## 2H-molybdenum(IV) sulfide in P63/mmc, interstitial boron atom
r2SCAN+rVV10 results
Bader charge on B for defect charge state q = +3: 1.34 e
Bader charge on B for defect charge state q = +2: 1.30 e
Bader charge on B for defect charge state q = +1: 1.25 e
Bader charge on B for defect charge state q = -1: 0.40 e
Bader charge on B for defect charge state q = -2: 0.29 e

## hydrogen-covered 4H-SiC(0001), neutral B atom on Si's site, surface supercell of 0.98 nm²
r2SCAN+rVV10 results
Bader charge of the B atom (in the top atomic layer): 1.79 e
Bader charge of the B atom (in the third atomic layer): 1.77 e
Bader charge of the B atom (in the fifth atomic layer): 1.73 e
Bader charge of the B atom (in the top atomic layer, without that site's H): 1.92 e

## ordered In0.125Al0.875N in Cm, substitutional boron on the aluminum site, chemically ordered alloy, 4b site, 4 N neighbors, mean bond length 1.89 Å
DFT (r2SCAN) results
Bader charge on B for defect charge state q = +1: 2.25 e
Bader charge on B for defect charge state q = 0: 2.19 e

## zinc-blende indium(III) phosphide, interstitial boron atom
r2SCAN+rVV10 results
remark: may be far off, from a poor partition
Bader charge on B for defect charge state q = +3: 0.42 e
Bader charge on B for defect charge state q = +1: -0.88 e
Bader charge on B for defect charge state q = 0: -0.31 e